Simulation summary

## free-standing (100) slab of antipolar orthorhombic (Pbca) Hf₀.₅Zr₀.₅O₂ with 6 cation layers, indexing cell: 10.0 × 5.2 × 5.1 Å, cation order: alternating Hf/Zr planes, H₂O coverage: 2 per 27 Å² cell on each face
r²SCAN+rVV10 results
remark: not checked against measurements
mean bond length in cation layer 1 (counted from the surface, mean of both faces): 2.128 Å
mean bond length in cation layer 2 (counted from the surface, mean of both faces): 2.142 Å
mean bond length in cation layer 3 (counted from the surface, mean of both faces): 2.141 Å